First-principles data

a-InGaZnO4 (low density, 5.24 g/cc), Zn atom (neighbours O at 1.90 and 2.03 Å; H at 1.57 and 1.91 Å; nearest metal Ga at 3.01 Å; 1.57 Å from the defect) at an O vacancy holding two H (charge 0; as two H on metals; the missing O was bonded to 1 In, 1 Ga and 1 Zn; nearest metals Ga at 1.7 Å, Zn at 1.8 Å, In at 2.7 Å, Zn at 2.8 Å and In at 3.5 Å) | DFT (r2SCAN) (remark: such values missed their lab check; a learned potential made the glass; the sign means little, as η is near 1) | zinc-67 quadrupolar coupling C_Q: -32.2 MHz | electric field gradient asymmetry parameter: 1